Calculated properties

ScRh4ZnGa2 (space group P4/mmm) by r2SCAN => bulk modulus 194 GPa